Computed values

DFT (r2SCAN) gives trigonal Sr2LaO3 (P-3m1) a polarization contrast in reflectance at 633 nm of 11 points, an avg. imaginary dielectric constant from band-to-band transitions (800–2500 nm) of 3.8, an average C_abs/V of a small sphere in water (λ = 700–1350 nm) of 29.0 μm² per μm³ and an average C_abs/V of a small sphere in water (λ = 400–700 nm) of 19.5 μm² per μm³. DFT (r2SCAN) gives monoclinic Na3LiBe2F8 (P21/c) an atomic volume of 11 Å3/atom. hybrid DFT (HSE06) gives rhombohedral NaLuMg6S8 (R3m) a net magnetic moment μ of 0.0 μ_B/atom. DFT (r2SCAN) predicts that orthorhombic NiGeO4 (Cmmm) has an atomic volume of 9 Å3/atom. DFT (r2SCAN) predicts that cubic KSrNi2H6 (Fm-3m) has a smallest eigenvalue of the plasma frequency tensor of 3.01 eV, a median-to-maximum ratio of the plasma frequencies along the three principal axes of 1, a solar absorptivity of a planar surface of 55 %, a visible light transmittance of a film 10 nm thick of 55 %, a localized surface plasmon resonance quality factor −ε_1/ε_2 at 633 nm of 0.42 and a reflectivity R(λ = 633 nm) of 53 %. DFT (r2SCAN) predicts that trigonal Ti2Nb3Al(01-11) surface (P-3m1) has a specific surface energy of 2.3 J/m². DFT (r2SCAN) gives rock-salt ScN (carriers: holes, per-atom: 0.1) a r2SCAN-calculated critical temperature for superconductivity at a hole doping level of 0.1 per atom of 0.0 K, a superconducting T_c from an anisotropic r2SCAN calculation at a hole concentration of 0.1 per atom of 0.0 K, a r2SCAN λ_ep at a hole doping of 0.1 h⁺/atom of 0.20 and an ω_log (r2SCAN, 0.1 holes/atom) of 46.9 meV. DFT (PBEsol) gives Nb6N7 (R-3) a density ρ of 7.67 g cm⁻³, a signed distance to the hull of all other phases (positive above) of 62 meV per atom and a DOS at E_F of 0.29 per eV per atom. DFT (r2SCAN) predicts that Li2CN2 (R-3) has a formation energy from the elements of -0.7 eV per atom. hybrid DFT (HSE06) predicts that tetragonal CuCd2InS4 (I-4) has a calculated minimum direct band gap of 1.49 eV. r2SCAN+rVV10, without spin-orbit coupling, over all directions predicts that BeGa2S4 (I-4) has an electron effective mass of 0.70 m_0. DFT (r2SCAN) gives Sn5Sb6 (R-3m) a modulus of rigidity of 17 GPa and an E-modulus of 46 GPa.